Crystal & Functional & Remark & Electron barrier [eV] & Hole barrier [eV] \\
\hline
Er3Si5 on top of ZnTe(110) & r2SCAN with HSE06 band edges & this method failed a lab check: a barrier's change between two contacts on one III–V crystal; this method failed a lab check: a barrier's change between two nitrides or other such compounds on Si or Ge; 4f levels left out & 0.789 & 1.17 \\